compound; space group; case; method; remark; result
orthorhombic Mg₃MoN₃; Cmcm, #63; -; r²SCAN+U; "has imaginary modes; without LO-TO splitting"; ω_max(Γ) 825 cm-1
Mg30ZnNiO32; P4/mmm; -; r²SCAN+U and HSE06; -; highest polar LO phonon frequency 714 cm-1
trigonal AuLaMgP₂; P3m1, #156; 300 K; r2SCAN meta-GGA; -; "50% thermal conductivity accumulation frequency 30 cm-1; 90% thermal conductivity accumulation frequency 171 cm-1"
monoclinic O₄PdS; C2/c, #15; -; r²SCAN + spin-orbit coupling; "The undoped crystal's own electrons and holes change the coefficient by 10 μV/K or more up to 10¹⁸ per cm³ at 900 K, and the second set's often at heavier doping and lower temperature too. Those values hang on the gap, and on giving electrons and holes the same relaxation time. r2SCAN usually makes a gap too narrow. HSE06 gives these bands a gap of 3.15 eV; The holes are so heavy that they may hop rather than move in bands, which the calculation assumes"; "intrinsic Seebeck coefficient along the direction of highest electrical conductivity at 900 K -136 uV/K; intrinsic thermopower along the second most conductive direction at 900 K -297 uV/K; S (undoped, third-best conducting axis, 900 K) -583 uV/K"
rhombohedral Bi₃Mg₂O₁₄Sb₃; R3̄m, #166; free holes; r²SCAN + spin-orbit coupling; -; "(S²σ/τ)_max at T = 300 K 12 ×10¹⁰ W/(m K² s); (S²σ/τ)_max at T = 600 K 14 ×10¹⁰ W/(m K² s); (S²σ/τ)_max at T = 900 K 15 ×10¹⁰ W/(m K² s)"
CSZr₂ MAX phase; -; -; r2SCAN meta-GGA; -; "root-mean-square displacement of Zr along one axis at 0 K 0.032 Å; root-mean-square displacement of C along one axis at 0 K 0.053 Å; root-mean-square displacement of S along one axis at 0 K 0.044 Å"
triclinic Ag₃F₁₂Sb; P1̄, #2; -; r2SCAN meta-GGA; -; "closest Sb–F contact distance 1.88 Å; closest Ag–F contact distance 1.93 Å"
ScInSe3; Cmc21; -; HSE06 hybrid DFT; -; "optical dielectric constant 7.53; refractive index 2.74; n_max − n_min 0.520; below-bandgap Fresnel reflectance 0.217; optical polarizability 20.9 Å³ per formula unit"
tetragonal AlCuHg₂S₄; I4̄, #82; -; r2SCAN meta-GGA; -; "phonon free energy at 50 K 35 meV/atom; phonon free energy at 100 K 29 meV/atom; phonon free energy at 200 K 8 meV/atom; phonon free energy at 298 K -24 meV/atom; phonon free energy at 600 K -163 meV/atom; phonon free energy at 1000 K -405 meV/atom"
C₂Sr-II; C2/c, #15; -; r2SCAN meta-GGA; -; "strongest IR peak position 210 cm-1; intensity of the strongest IR band 280 km/mol; combined IR intensity of all vibrational modes 832 km/mol; highest polar LO phonon frequency 355 cm-1"
orthorhombic F₃GaH₃N; Aem2, #39; -; r²SCAN+rVV10; "has imaginary modes; without LO-TO splitting"; ω_max(Γ) 3458 cm-1
GaAl3Sb4; P-43m; electrons; r²SCAN + spin-orbit coupling; The undoped crystal's own electrons and holes change the coefficient by 10 μV/K or more up to 10¹⁸ per cm³ at 900 K, and the second set's often at heavier doping and lower temperature too. Those values hang on the gap, and on giving electrons and holes the same relaxation time. r2SCAN usually makes a gap too narrow. HSE06 gives these bands a gap of 0.90 eV; "thermopower at 900 K for a doping level of 1e+18 cm⁻³ -310 uV/K; thermopower at 900 K for a doping level of 1e+19 cm⁻³ -238 uV/K; thermopower at 900 K for a doping level of 1e+20 cm⁻³ -128 uV/K"